crystal & space group & case & theory & result & experiment \\
\hline
body-centered cubic sodium & - & under an applied pressure of 2 GPa & GGA-PBEsol & electron-phonon resistivity at 300 K 1.8 μΩ·cm & Na (Im-3m) at ambient pressure: resistivity = 4.76 μΩ cm (298 K) \\
Si$_2$GeSn & Pmm2 & - & PET-OMAD-S (machine-learned potential) & volume 23.9 Å^3/atom & - \\